DFT results

With r2SCAN, we obtain for ScZr2N3 in P6_3mc a computed electronic band gap of 0.0 eV.

Calculations on Cu2CdGeTe2S2 in C2 with r2SCAN yield a density of 5.50 g/cm³, an E_compound − E_competing phases of 42 meV atom⁻¹ and an atomization energy per atom of 3.24 eV per atom.